When a C atom (in C5H9N2, which has no bond to the surface; bonded to 3 H and N; C-N 1.46 Å) of reacted 1,3-dimethylimidazol-2-ylidene (turned into C5H9N2 (with H from the slab, with no bond to the surface)) on OSiMe3- and OH-terminated amorphous SiO<sub>2</sub> (2.1 and 2.1 per nm², respectively) (adsorbate coverage of 0.69 per nm²) is calculated with r²SCAN ΔSCF on r²SCAN+rVV10 geometries (remark: its lab check passed, but had no case like this; one small patch, and a learned potential made the glass; the surface is metastable, as it has a lower form; other products may be lower), the E<sub>B</sub>(C 1s) (adsorbate-free surface E<sub>vac</sub> = 0, calibrated to one experimental line) is 291.76 eV. We ran r²SCAN ΔSCF on r²SCAN+rVV10 geometries on a C atom (in C11H10Co2O5; bonded to O and Co, and to 3 W of the surface; one of 3 alike) of the adsorbed product of the step CCTBA → CO* + C11H10Co2O5* (CCTBA dissociates at its Co-C bond) on bare W(110) (coverage 0.88 per nm²) (remark: its lab check passed, but had no case like this; the product may have lower forms) and found that its C 1s BE (vs. E<sub>F</sub>, one-point calibration to experiment) is 284.78 eV. We ran RPBE ΔSCF on r²SCAN+rVV10 geometries on a C atom (bonded to 2 O and C) of intact adsorbed EtCOOH on Ir(111) surface with a 1/4 ML (2×2) oxygen overlayer in fcc hollow sites (adsorbate coverage of 0.98 per nm²) (remark: its lab check passed, but had no case like this; at best metastable, as a reacted form is lower) and found that its C 1s BE (vs. E<sub>F</sub>, one-point calibration to experiment) is 287.42 eV. We ran r²SCAN ΔSCF on r²SCAN+rVV10 geometries on a C atom (in C8H24N4Ta; bonded to 3 H and N; one of 8 alike) of reacted Ta(NMe2)5 (split into C8H24FN4Ta (with F from the slab, with no bond to the surface) and C2H6N (on Si)) on (2×1)-reconstructed Si(100) surface with each dimer atom capped by one F (adsorbate coverage of 0.85 per nm²) (remark: its lab check passed, but had no case like this; other products may be lower) and found that its E<sub>B</sub>(C 1s) (adsorbate-free surface E<sub>vac</sub> = 0, calibrated to one experimental line) is 291.05 eV. When a C atom (in C12H10Co2O6; bonded to O and Co; one of 4 alike) of reacted dicobalt hexacarbonyl tert-butylacetylene (rearranged) on pristine (-111) facet of m-HfO<sub>2</sub> (adsorbate coverage of 0.76 per nm²) is calculated with r²SCAN ΔSCF on r²SCAN+rVV10 geometries (remark: its lab check passed, but had no case like this; other products may be lower; less sure, as electrons probably drifted into a level that the hole pulls down), the E<sub>B</sub>(C 1s) (adsorbate-free surface E<sub>vac</sub> = 0, calibrated to one experimental line) is 293.31 eV.